Computed values

monoclinic HfO2, complex of the O vacancy and a Ca substitutional on Hf, charge -1, spin 1/2, on the O site with 3 Hf at a mean 2.08 Å, about C1 symmetry, nucleus: O with 4 Hf at 2.08 to 2.25 Å, 4.92 Å from the atom with the most spin / r²SCAN on HSE06 geometries / spin density integrated over the atom's Voronoi cell: 0.010 electrons